Computed values

Compound  Symmetry  System  Theory  Remark  Result
Cu2S2SeSn  #44  -  PET-MAD-S 1.6 (machine-learned potential)  without LO-TO splitting  highest Γ-point phonon frequency 334 cm-1
GeSb2Te4  #160  (0001) in-plane biaxial strain of +2%  r2SCAN+rVV10  -  cell volume per atom 32 Å^3/atom
TaPdZn2  P4/mmm  -  r2SCAN  -  room-temperature resistivity 15 micro-ohm cm
CuGaPdZn  #216  -  HSE06  -  average DOS within approximately ±0.2 eV of the Fermi level 0.229 states/eV per atom; mean carrier speed at the Fermi energy 14.08 10⁵ m/s
Li5Mn  #65  at the lattice parameters of MnPt5  PBEsol  -  lowest optical phonon frequency at Γ (imaginary shown as negative) 177.6 cm-1
GaOTi2  #160  -  r2SCAN  -  lowest optical phonon frequency at Γ (imaginary shown as negative) 123.2 cm-1
Ba2SiS4  P21/m  -  SevenNet-l3i5 (machine-learned potential)  without LO-TO splitting  highest Γ-point phonon frequency 499 cm-1
As2Sn2TiZr  #99  -  PET-MAD-S 1.6 (machine-learned potential)  -  lowest optical phonon frequency at Γ (imaginary shown as negative) 48.11 cm-1